First-principles data

[LAK on r2SCAN geometries] amorphous In-Ga-Zn oxide (In:Ga:Zn = 4:1:1), In atom (bonded to 6 O; 3.87 Å from the defect) at an O vacancy holding one H (charge -1; as H on metal; the missing O was bonded to 4 In; nearest metals In at 1.9 Å, In at 1.9 Å, In at 2.2 Å, In at 2.7 Å and In at 3.9 Å) (remark: such values missed their lab check, which had only other elements; a learned potential made the glass; it may ionize in a larger cell; metals trap two of the electrons, and in HSE06 such forms are almost never as stable as charge +1): indium-115 quadrupolar coupling C_Q = -190 MHz
[LAK on r2SCAN geometries] non-crystalline In-Zn oxide of metal composition In:Zn = 5:1, In atom (neighbours O at 2.07, 2.11, 2.12, 2.12 and 2.17 Å; nearest metal In at 3.17 Å; 1.98 Å from the defect) at an O vacancy (charge +2; the missing O was bonded to 4 In; nearest metals In at 2.0 Å, In at 2.5 Å, In at 2.9 Å, In at 3.0 Å and Zn at 3.2 Å) (remark: such values missed their lab check, which had only other elements; a learned potential made the glass; includes a lasting rearrangement of the glass): indium-115 quadrupolar coupling C_Q = 201 MHz, asymmetry parameter η of the electric field gradient tensor = 0.46
[LAK on r2SCAN geometries] non-crystalline In-Zn oxide of metal composition In:Zn = 1:2, In atom (bonded to 6 O at 2.15 to 2.27 Å), quenched, defect-free, sample ID 7 (remark: such values missed their lab check, which had only other elements; a learned potential made the glass): indium-115 quadrupolar coupling C_Q = 87 MHz
[r²SCAN] amorphous In-Zn oxide (In:Zn = 1:1), In atom (bonded to 6 O; 3.57 Å from the defect) at an O vacancy holding one H (charge -1; as H on metal; the missing O was bonded to 1 In and 2 Zn; nearest metals Zn at 1.7 Å, In at 1.9 Å, Zn at 2.0 Å, Zn at 3.1 Å and Zn at 3.4 Å) (remark: such values missed their lab check, which had only other elements; a learned potential made the glass; it may ionize in a larger cell; metals trap two of the electrons, and in HSE06 such forms are almost never as stable as charge +1): indium-115 quadrupolar coupling C_Q = 64 MHz, asymmetry parameter η of the electric field gradient tensor = 0.50